{"compound": "YZnSn2", "space_group": "P4/nmm, #129", "method": "r²SCAN", "450 nm reflectance [%]": 60, "550 nm reflectance [%]": 56, "633 nm reflectance [%]": 54, "650 nm reflectance [%]": 53}
{"compound": "Ti3RhIr2Ga3", "space_group": "P-62m, #189", "method": "r²SCAN", "450 nm reflectance [%]": 54, "550 nm reflectance [%]": 57, "633 nm reflectance [%]": 58, "650 nm reflectance [%]": 58}
{"compound": "RbYAuTe3", "space_group": "Cmcm", "method": "r²SCAN+rVV10", "450 nm reflectance [%]": 28, "550 nm reflectance [%]": 20, "633 nm reflectance [%]": 16, "650 nm reflectance [%]": 15}
{"compound": "Sc3Pd2Al3Si", "space_group": "P-62m, #189", "method": "r²SCAN", "450 nm reflectance [%]": 53, "550 nm reflectance [%]": 56, "633 nm reflectance [%]": 59, "650 nm reflectance [%]": 59}
{"compound": "SrIr4In6", "space_group": "I-42m, #121", "method": "r²SCAN", "450 nm reflectance [%]": 38, "550 nm reflectance [%]": 41, "633 nm reflectance [%]": 44, "650 nm reflectance [%]": 45}
{"compound": "CaCu2Al2", "space_group": "I4/mmm, #139", "method": "r²SCAN", "450 nm reflectance [%]": 56, "550 nm reflectance [%]": 77, "633 nm reflectance [%]": 77, "650 nm reflectance [%]": 76}
{"compound": "Ti3P-type Nb3Si", "space_group": "P42/n", "method": "r²SCAN", "450 nm reflectance [%]": 54, "550 nm reflectance [%]": 56, "633 nm reflectance [%]": 58, "650 nm reflectance [%]": 58}
{"compound": "Tb5Tl3", "space_group": "I4/mcm", "method": "r²SCAN", "450 nm reflectance [%]": 34, "550 nm reflectance [%]": 38, "633 nm reflectance [%]": 51, "650 nm reflectance [%]": 53}
{"compound": "MgTi5N6", "space_group": "C2/m, #12", "method": "r²SCAN", "450 nm reflectance [%]": 15, "550 nm reflectance [%]": 28, "633 nm reflectance [%]": 69, "650 nm reflectance [%]": 73}
{"compound": "Pd4CuGaAs", "space_group": "P4/mmm, #123", "method": "r²SCAN", "450 nm reflectance [%]": 51, "550 nm reflectance [%]": 58, "633 nm reflectance [%]": 58, "650 nm reflectance [%]": 58}
{"compound": "Mg6Ni2In", "space_group": "Immm, #71", "method": "r²SCAN", "450 nm reflectance [%]": 70, "550 nm reflectance [%]": 69, "633 nm reflectance [%]": 66, "650 nm reflectance [%]": 66}
{"compound": "Sr2NiSi2", "space_group": "C2/m, #12", "method": "r²SCAN", "450 nm reflectance [%]": 36, "550 nm reflectance [%]": 39, "633 nm reflectance [%]": 43, "650 nm reflectance [%]": 43}
{"compound": "YScCuAg", "space_group": "P4mm, #99", "method": "r²SCAN", "450 nm reflectance [%]": 33, "550 nm reflectance [%]": 46, "633 nm reflectance [%]": 49, "650 nm reflectance [%]": 51}
{"compound": "Y6Si2AsTe3", "space_group": "C2/m, #12", "method": "r²SCAN+rVV10", "450 nm reflectance [%]": 33, "550 nm reflectance [%]": 34, "633 nm reflectance [%]": 36, "650 nm reflectance [%]": 37}
{"compound": "Nb6Mn5Ru", "space_group": "Immm, #71", "method": "r²SCAN", "450 nm reflectance [%]": 61, "550 nm reflectance [%]": 63, "633 nm reflectance [%]": 63, "650 nm reflectance [%]": 62}
{"compound": "CaMg3Sn2", "space_group": "C2/m, #12", "method": "r²SCAN", "450 nm reflectance [%]": 62, "550 nm reflectance [%]": 58, "633 nm reflectance [%]": 56, "650 nm reflectance [%]": 56}
{"compound": "InTe2", "space_group": "Cmcm, #63", "method": "r²SCAN+rVV10", "450 nm reflectance [%]": 53, "550 nm reflectance [%]": 52, "633 nm reflectance [%]": 50, "650 nm reflectance [%]": 49}
{"compound": "YCuSn2", "space_group": "P4/nmm, #129", "method": "r²SCAN", "450 nm reflectance [%]": 48, "550 nm reflectance [%]": 45, "633 nm reflectance [%]": 63, "650 nm reflectance [%]": 66}
{"compound": "Zr4GaSb", "space_group": "P4/mcc, #124", "method": "r²SCAN", "450 nm reflectance [%]": 46, "550 nm reflectance [%]": 52, "633 nm reflectance [%]": 51, "650 nm reflectance [%]": 51}
{"compound": "Ca3GaAlGe2", "space_group": "Imm2, #44", "method": "r²SCAN", "450 nm reflectance [%]": 45, "550 nm reflectance [%]": 44, "633 nm reflectance [%]": 43, "650 nm reflectance [%]": 42}
{"compound": "BaAg2Sn2", "space_group": "I4/mmm", "method": "r²SCAN", "450 nm reflectance [%]": 50, "550 nm reflectance [%]": 44, "633 nm reflectance [%]": 43, "650 nm reflectance [%]": 43}
{"compound": "PtCu5Ga2", "space_group": "Pbam, #55", "method": "r²SCAN", "450 nm reflectance [%]": 55, "550 nm reflectance [%]": 61, "633 nm reflectance [%]": 64, "650 nm reflectance [%]": 66}
{"compound": "HfNbC", "space_group": "Pmn2_1, #31", "method": "r²SCAN", "450 nm reflectance [%]": 43, "550 nm reflectance [%]": 44, "633 nm reflectance [%]": 47, "650 nm reflectance [%]": 47}
{"compound": "SrIr", "space_group": "P6_3/mmc, #194", "method": "r²SCAN+rVV10", "450 nm reflectance [%]": 36, "550 nm reflectance [%]": 35, "633 nm reflectance [%]": 41, "650 nm reflectance [%]": 40}
{"compound": "ordered Ta0.5Nb0.5Se2", "space_group": "P-6m2, #187", "method": "r²SCAN+rVV10", "450 nm reflectance [%]": 36, "550 nm reflectance [%]": 32, "633 nm reflectance [%]": 30, "650 nm reflectance [%]": 30}
{"compound": "CaLaNiAu", "space_group": "Amm2, #38", "method": "r²SCAN", "450 nm reflectance [%]": 51, "550 nm reflectance [%]": 55, "633 nm reflectance [%]": 55, "650 nm reflectance [%]": 56}
{"compound": "RhTeS", "space_group": "P2_1/c, #14", "method": "r²SCAN", "450 nm reflectance [%]": 48, "550 nm reflectance [%]": 46, "633 nm reflectance [%]": 45, "650 nm reflectance [%]": 44}
{"compound": "TiNb2Zn6", "space_group": "P6/mmm, #191", "method": "r²SCAN", "450 nm reflectance [%]": 46, "550 nm reflectance [%]": 53, "633 nm reflectance [%]": 54, "650 nm reflectance [%]": 54}
{"compound": "Ca2LaSc", "space_group": "P4mm, #99", "method": "r²SCAN", "450 nm reflectance [%]": 57, "550 nm reflectance [%]": 63, "633 nm reflectance [%]": 65, "650 nm reflectance [%]": 66}
{"compound": "MgZr3As4", "space_group": "Cmmm, #65", "method": "r²SCAN", "450 nm reflectance [%]": 34, "550 nm reflectance [%]": 39, "633 nm reflectance [%]": 47, "650 nm reflectance [%]": 47}
{"compound": "Cs2AlU3O12", "space_group": "R-3m", "method": "r²SCAN", "450 nm reflectance [%]": 17, "550 nm reflectance [%]": 12, "633 nm reflectance [%]": 10, "650 nm reflectance [%]": 10}
{"compound": "Y3Pd20Ge6", "space_group": "Fm-3m, #225", "method": "r²SCAN", "450 nm reflectance [%]": 46, "550 nm reflectance [%]": 43, "633 nm reflectance [%]": 52, "650 nm reflectance [%]": 55}